crystal & space group & system & method & V/N [Å³/atom] \\
\hline
orthorhombic Zn$_2$PbO$_3$ & Immm, #71 & P = 5 GPa & r2SCAN+D3(BJ) & 12.0 \\